Computed values

When BH$_3$ adsorbed on Rh(211) precovered with 1.7 hfac per nm² (1.78 nm² cell, hfac: hexafluoroacetylacetonate) is calculated with optB88-vdW//rev-vdW-DF2 (remark: the same calculation in rev-vdW-DF2 missed its lab check on clean surfaces; the layer has a lower arrangement that the search missed; the search may have missed a lower arrangement of the layer), the adsorption energy (negative if bound) is -2.49 eV.
When SiH2I2 adsorbed on Co/Si-terminated CoSi(100) precovered with 2.6 acac per nm² (1.56 nm² cell, acac: acetylacetonate) is calculated with RPBE//rev-vdW-DF2 (remark: the same calculation in rev-vdW-DF2 missed its lab check on clean surfaces; it may split as it lands), the adsorption energy (negative if bound) is 0.19 eV.
We ran rev-vdW-DF2//r2SCAN+rVV10 on W(NtBu)2(NMe2)2 adsorbed on a free monolayer of MoS2, with one top S in 16 missing (coverage 0.72 per nm², intact) (remark: not checked against measurements; the gap nearly closes, so it's sensitive to the cell and method) and found that its adsorption energy (negative if bound) is -0.85 eV.
We ran RPBE-D3//r2SCAN+rVV10 on SiHCl$_3$ on an initially clean (110) surface of GaAs (coverage 0.74 per nm², intact) (remark: the same calculation in r2SCAN+rVV10 missed its lab check; at best metastable, as a reacted form is lower in r2SCAN+rVV10) and found that its adsorption energy (negative if bound) is -0.39 eV.
When CH$_3$CH(CH$_3$)OH on the Ru(0001) surface at a p-cymene precoverage of 0.6 molecules nm⁻² (1.59 nm² cell, cymene: p-cymene) is calculated with RPBE//rev-vdW-DF2 (remark: the same calculation in rev-vdW-DF2 missed its lab check on clean surfaces), the adsorption energy (negative if bound) is 0.11 eV.
We ran rev-vdW-DF2//r2SCAN+rVV10 on Zr(NEtMe)4 adsorbed on a free monolayer of WS2 (coverage 0.72 per nm², intact) (remark: not checked against measurements) and found that its adsorption energy (negative if bound) is -0.83 eV.
When Si$_2$H$_6$ on chlorinated m-HfO$_2$(-111) with 2.3 on-top and 6.9 bridge-bonded Cl per nm² (coverage 0.76 per nm², intact) is calculated with ωB97M-V//r2SCAN+rVV10 (remark: not checked against measurements), the adsorption energy (negative if bound) is -0.37 eV.
When the AlH(CH$_3$)Cl adsorbate on the Al/Ru-terminated RuAl(110) facet is calculated with rev-vdW-DF2 (remark: this method missed its lab check), the adsorption energy (negative if bound) is -2.92 eV and the formation energy (against Al(s), CH4(g), HCl(g) and H2(g)) is -2.94 eV.
We ran HSE06-D3//r2SCAN+rVV10 on TaCl$_5$/fluorinated m-ZrO$_2$(-111) (18.0 F nm⁻²) (coverage 0.75 per nm², intact) (remark: not checked against measurements; the surface is metastable, as it has a lower form; a bond of the surface opens) and found that its adsorption energy (negative if bound) is -1.22 eV.
We ran HSE06-D3//r2SCAN+rVV10 on F2 adsorbed on GaN(0001), with OH on three in four of the top Ga atoms and H2O on the rest (coverage 0.95 per nm², intact) (remark: not checked against measurements; the slab has an unscreened polarization field; the surface is metastable, as it has a lower form; at best metastable, as a reacted form is lower in r2SCAN+rVV10) and found that its adsorption energy (negative if bound) is 0.20 eV.
When SiH(NMe2)3 adsorbed on bare β-Si3N4(0001) (coverage 0.67 per nm², intact) is calculated with ωB97M-V//r2SCAN+rVV10 (remark: not checked against measurements; the surface is metastable, as it has a lower form; at best metastable, as a reacted form is lower in r2SCAN+rVV10), the adsorption energy (negative if bound) is -3.56 eV.
When IrCl(CO)$_3$* on C$_2$H$_5$-precovered Ir(111), 3.9 C$_2$H$_5$ nm⁻² (1.03 nm² cell) is calculated with optB88-vdW//rev-vdW-DF2 (remark: the same calculation in rev-vdW-DF2 missed its lab check on clean surfaces; the layer rearranges into a higher form than its reference, and a lower one may exist; an adsorbed state may be short-lived; it may split as it lands), the adsorption energy (negative if bound) is -2.51 eV and the change in adsorption energy from the clean surface (positive if weaker) is 0.73 eV.
We ran rev-vdW-DF2 on AlH3(N(CH3)3) adsorbed on Al/Ir-terminated IrAl(110) precovered with 15.6 Ir per nm² (1.02 nm² cell) (remark: this method missed its lab check on clean surfaces; a bond is so stretched that an adsorbate may be little more than its pieces; an adsorbed state may be short-lived; it may split as it lands) and found that its adsorption energy (negative if bound) is -4.03 eV.
We ran rev-vdW-DF2//r2SCAN+rVV10 on OH adsorbed on AlN(10-10), with one OH on each top Al and one H on each top N (coverage 1.08 per nm², intact) (remark: not checked against measurements; the surface is metastable, as it has a lower form; at best metastable, as a reacted form is lower in r2SCAN+rVV10; a bond of the surface opens) and found that its adsorption energy (negative if bound) is -0.75 eV.
We ran r2SCAN+rVV10//rev-vdW-DF2 on SiH$_4$ adsorbed on (110)-oriented molybdenum after prior adsorption of 2.3 C₅H₅ groups per nm² (1.75 nm² cell) (remark: the same calculation in rev-vdW-DF2 missed its lab check on clean surfaces; an adsorbed state may be short-lived; it may split as it lands) and found that its adsorption energy (negative if bound) is -2.85 eV.
When CH2CCH2 adsorbed on Al-terminated NiAl(100) is calculated with RPBE//rev-vdW-DF2 (remark: the same calculation in rev-vdW-DF2 missed its lab check), the adsorption energy (negative if bound) is -2.03 eV and the formation energy (against CH4(g) and H2(g)) is 2.81 eV.
When CF4 adsorbed on bare hexagonal La2O3(0001) (coverage 0.83 per nm², intact) is calculated with HSE06-D3//r2SCAN+rVV10 (remark: not checked against measurements), the adsorption energy (negative if bound) is -0.24 eV.
When SiH$_4$ on the Si-terminated tetragonal WSi$_2$(112) surface at an initial Cl coverage of 8.0 atoms/nm² (1.24 nm² cell) is calculated with RPBE//rev-vdW-DF2 (remark: the same calculation in rev-vdW-DF2 missed its lab check on clean surfaces; the surface itself rearranges; the layer rearranges into a lower form than its reference; may include a further rebuilding of the surface), the adsorption energy (negative if bound) is 0.23 eV and the change in adsorption energy from the clean surface (positive if weaker) is 0.12 eV.
We ran ωB97M-V//r2SCAN+rVV10 on MoO2Cl2 adsorbed on Ge(111), with one Cl on each top Ge atom (coverage 0.80 per nm², intact) (remark: not checked against measurements) and found that its adsorption energy (negative if bound) is -0.32 eV.
When O$_2$ at the α-quartz SiO$_2$(0001) surface, F density 9.7 per nm² (coverage 0.70 per nm², intact) is calculated with rev-vdW-DF2//r2SCAN+rVV10 (remark: not checked against measurements), the adsorption energy (negative if bound) is -0.08 eV.
We ran optB88-vdW//rev-vdW-DF2 on CH2CCH2 adsorbed on Si-terminated IrSi(011) (axes b < a < c) precovered with 15.3 Si per nm² (1.57 nm² cell) (remark: the same calculation in rev-vdW-DF2 missed its lab check on clean surfaces; the surface itself rearranges; the layer is metastable) and found that its adsorption energy (negative if bound) is -2.44 eV and its change in adsorption energy from the clean surface (positive if weaker) is -0.75 eV.
When atomic Cl on Si-terminated TaSi$_2$(10-12) with 9.2 Cl per nm² preadsorbed (1.53 nm² cell) is calculated with rev-vdW-DF2 (remark: this method missed its lab check on clean surfaces; the surface itself rearranges; the layer rearranges into a higher form than its reference, and a lower one may exist; an adsorbed state may be short-lived; the layer has a lower arrangement that the search missed; may include a further rebuilding of the surface; the layer is metastable), the adsorption energy (negative if bound) is -2.52 eV and the change in adsorption energy from the clean surface (positive if weaker) is 1.10 eV.
We ran optB88-vdW//rev-vdW-DF2 on adsorbed SiH$_2$I$_2$ on a NiSi(111) surface terminated by nickel and silicon and already carrying 1.9 acetylacetonate ligands per square nanometer (1.54 nm² cell, acac: acetylacetonate) (remark: the same calculation in rev-vdW-DF2 missed its lab check on clean surfaces) and found that its adsorption energy (negative if bound) is -0.81 eV.
We ran vdW-DF2 on aniline adsorbed on bare IrO2(110) (coverage 0.83 per nm², intact) (remark: the same calculation in r2SCAN+rVV10 missed its lab check; the thin slab distorts) and found that its adsorption energy (negative if bound) is -2.68 eV.
We ran r2SCAN+rVV10 on CF$_2$ on an initially clean (110) surface of GaP (coverage 0.80 per nm², intact) (remark: this method missed its lab check; a bond of the surface opens) and found that its adsorption energy (negative if bound) is -1.40 eV.
When acetylacetone (enol) adsorbed on fluorinated bixbyite Y2O3(111), with 9.3 F per nm² (coverage 0.52 per nm², intact) is calculated with rev-vdW-DF2//r2SCAN+rVV10 (remark: not checked against measurements; one of several forms of this termination; at best metastable, as a reacted form is lower in r2SCAN+rVV10), the adsorption energy (negative if bound) is -0.91 eV.
We ran r2SCAN+rVV10//rev-vdW-DF2 on the CH$_3$F adsorbate on the Si termination of HfSi(210) (axis convention b < c < a) (remark: the same calculation in rev-vdW-DF2 missed its lab check) and found that its adsorption energy (negative if bound) is -0.73 eV and its formation energy (against CH4(g), HF(g) and H2(g)) is 0.47 eV.
We ran ωB97M-V//r2SCAN+rVV10 on Ti(OiPr)4 adsorbed on hydroxylated bixbyite In2O3(111), with 3.4 bridging OH per nm² (coverage 0.56 per nm², intact) (remark: not checked against measurements) and found that its adsorption energy (negative if bound) is -2.62 eV.
When BCl$_3$/hydroxylated MgO(111) with 13.1 bridging OH nm⁻² (coverage 1.09 per nm², intact) is calculated with rev-vdW-DF2//r2SCAN+rVV10 (remark: not checked against measurements; a bond of the surface opens), the adsorption energy (negative if bound) is -1.83 eV.
When H$_2$O adsorbed on O-precovered (13.7 nm⁻²) Si-terminated NbSi$_2$(10-12) (1.53 nm² cell) is calculated with rev-vdW-DF2 (remark: this method missed its lab check on clean surfaces; the surface itself rearranges; the layer rearranges into a lower form than its reference; the layer has a lower arrangement that the search missed; may include a further rebuilding of the surface), the adsorption energy (negative if bound) is -1.08 eV and the change in adsorption energy from the clean surface (positive if weaker) is -0.62 eV.
We ran ωB97M-V//r2SCAN+rVV10 on ZnEt2 adsorbed on a free monolayer of MoSe2 (coverage 0.66 per nm², intact) (remark: not checked against measurements) and found that its adsorption energy (negative if bound) is -0.59 eV.
When SiH2(NEt2)2 adsorbed on Si(100)-(2×1), with one NH2 and one H on each dimer, and every NH2 on the same side of the row (coverage 0.42 per nm², intact) is calculated with r2SCAN+rVV10 (remark: not checked against measurements), the adsorption energy (negative if bound) is -0.65 eV.